Computed values

HfO$_2$:(Y,V) in the polar Pca2₁ phase, on 6.25% and 6.25% of cation sites respectively (fully relaxed, single Hf$_{28}$Y$_2$V$_2$O$_{64}$ SQS) was studied in r2SCAN+rVV10, where its mean Born effective charge of Y equals 4.06 e, its mean Born effective charge of Hf equals 5.23 e, its mean Born effective charge of V equals 5.63 e and its mean Born effective charge of O equals -2.59 e.